Simulation summary

GaAl5P6 [No. 8] by HSE06@PBE -> calculated band gap 2.3 eV
CuCd2ZnO4 [No. 156] by PBE+D3(BJ) -> total magnetic moment per atom 0.1 Bohr magnetons per atom
In3AlO6 [No. 155] by PBEsol -> E_f -2.0 eV atom⁻¹
zinc-blende SiGe [F-43m] by PW91 -> GH 54.93 GPa, VRH Young's modulus 132.2 GPa, stiffness matrix element C11 129.3 GPa, stiffness matrix element C12 46.62 GPa, stiffness matrix element C44 66.44 GPa
Ti2VC2Si [No. 186] by PBE -> density of states within about 0.4 eV of the Fermi energy 0.417 states/eV per atom
GeSiO4 [No. 82], biaxial ε∥ = +2.4%, (110) plane by r2SCAN -> me* 0.54 m_0
AlNbO4 [No. 65], +2% biaxial strain parallel to (001), zero out-of-plane strain by PBE (remark: without LO-TO splitting) -> maximum zone-center phonon frequency (no LO-TO splitting) 750 1/cm
Cu2CdGeTe4 [No. 82] by RPBE -> calculated band gap 0.0 eV